Computed values

1. α-cristobalite SiO2(101) with 4.9 single Si-OH groups per nm², reaction O-SiMe3* + SiH(NMe2)3 → O-SiH(NMe2)2* + SiMe3(NMe2) (inhibitor's displacement; following O-H* + SiMe3(NMe2) → O-SiMe3* + HNMe2; the grafted Si is bonded to one O of the surface), 1.63 nm² cell: r²SCAN+rVV10 Bader charge on the reacting O atom in the transition state -1.65 e, Bader charge on the reacting N atom in the transition state -1.56 e
2. clean Si(001)-(2×1) surface with rebonded SB step edges, reaction AsH3(g) → AsH2* + H* (dissociative adsorption) at two neighbouring rebonded atoms at a step's foot (bare Si and bare Si), 4.73 nm² cell: r²SCAN+rVV10 (remark: this method missed its lab check on barriers; the steps were kept buckled, though a level form with spins is lower in some methods) energy barrier measured from the adsorbed state 0.15 eV, apparent activation energy (TS relative to the separated reactants) -0.35 eV
3. bare Mo(110), reaction [C2H3N3]* + Mo(CO)6 → [C2H3N3]Mo(CO)5* + CO at a full inhibitor layer of 1,2,4-triazole (bound by triazole → C2H3N3*; 2.6 per nm²), 1.54 nm² cell, gas at 10 Pa: transition-state theory on rev-vdW-DF2//r²SCAN+rVV10 (remark: not checked against measurements; from a constrained structure, not a true saddle; with estimated vibrations) log10 of the net rate per site in s⁻¹ at 150 °C, ignoring competing reactions -7.9, log10 of the net rate per site in s⁻¹ at 250 °C, ignoring competing reactions -6.8, log10 of the net rate per site in s⁻¹ at 350 °C, ignoring competing reactions -6.0
4. c-In2O3, Mg–F complex (Mg_In–F_O), charge +1, spin 1/2, on the In site with 6 O at a mean 2.18 Å, about C1 symmetry, nucleus: Mg with 5 O at 2.07 to 2.22 Å and 1 F at 2.14 Å, part of the defect, 2.22 Å from the atom with the most spin: HSE06 (remark: the isotropic part lacks core polarization) isotropic part of the ²⁵Mg hyperfine tensor 1.75 MHz, axial component b of the ²⁵Mg hyperfine tensor (A_∥ = A_iso + 2b) -0.22 MHz